{"formula": "Ba2Cu3O5", "sg": "C2/m, #12", "case": "Zn_Cu (4-fold site), 1 in every 15 substituted", "xc": "r²SCAN", "substitution energy [eV]": -0.97}
{"formula": "MgBe2P2", "sg": "P-3m1, #164", "xc": "SOGGA", "formation energy [eV per atom]": -0.45}
{"formula": "InBi", "sg": "I4/m, #87", "case": "(1 1 0) face, t_film = 8.5 Å", "xc": "r²SCAN", "mean distance to the nearest neighbour [Å]": 3.183, "distance between the film's outermost nuclei [Å]": 7.260, "shortest distance between two atoms [Å]": 3.149}
{"formula": "ScSbSe3", "sg": "P21/m, #11", "xc": "r²SCAN+D3(BJ)", "electron effective mass [electron masses]": 0.70}
{"formula": "Ba2Pd6AlB", "sg": "C2/m, #12", "case": "neutral H_i, pure-element reservoirs, 30-atom supercell", "xc": "HSE", "remark": "doubtful: it includes the strain energy of another functional's geometry", "formation energy [eV]": 0.13}
{"formula": "CdHg2S3", "sg": "Cc, #9", "xc": "Stillinger-Weber (force field)", "bulk modulus [GPa]": 66}
{"formula": "Na2PdH6", "sg": "Fm-3m, #225", "case": "(1 1 1) face, t_film = 16.7 Å", "xc": "r²SCAN", "surface energy [J/m²]": 0.21}
{"formula": "AgBiSnS4", "sg": "Imma, #74", "case": "Ga_Sn, 1 in every 4 substituted", "xc": "GGA-PBEsol", "substitution energy [eV]": 0.26}
{"formula": "TaPtSe3Te", "sg": "Cm, #8", "case": "two-dimensional (2D) nanosheet, 3-layer-thick film", "xc": "r²SCAN+D3(BJ)", "density of states within about 0.2 eV of the Fermi level [states/eV per atom]": 0.557}
{"formula": "Ta6Al7", "case": "(10-11) slab, roughly 13 Å in thickness, outermost Al sites occupied by Ge", "xc": "HSE", "density of states within about 0.2 eV of the Fermi level [states/eV per atom]": 0.458}
{"formula": "V5S8", "sg": "C2/m, #12", "case": "Sb_V (site 1 of 3), 1 in every 10 substituted", "xc": "GGA-PBEsol", "density of states within about 0.4 eV of the Fermi level [states/eV per atom]": 0.614, "spin polarisation near the Fermi level [%]": 13.76, "net spin moment of the cell [μB]": 2.098, "largest spin moment on one atom [μB]": 1.565}
{"formula": "TiRh2", "case": "(010) slab, film thickness ~8 Å", "xc": "r²SCAN", "density of states within about 0.2 eV of the Fermi level [states/eV per atom]": 0.738}
{"formula": "triclinic IrTe2", "sg": "P-1, #2", "case": "(0 0 1) face, t_film = 8.5 Å", "xc": "optB88-vdW", "remark": "doubtful: it includes the strain energy of another functional's geometry", "surface energy [J/m²]": 0.72}
{"formula": "ScSi2TaO8", "sg": "I-4m2", "xc": "GGA-PBEsol", "mean electronic relative permittivity": 4.393, "long-wavelength refractive index (mean over directions)": 2.096, "birefringence (extraordinary less ordinary index)": 0.062}
{"formula": "CaScPt2Al", "sg": "I-4m2, #119", "case": "(1 0 0) face, t_film = 8.3 Å", "xc": "rev-vdW-DF2", "density of states within about 0.2 eV of the Fermi level [states/eV per atom]": 0.615}
{"formula": "Pd13Te3", "sg": "Fd-3m", "case": "Br substituting for Te (site 2 of 2), 1 in 6", "xc": "BEEF-vdW", "density of states within about 0.4 eV of the Fermi level [states/eV per atom]": 0.631}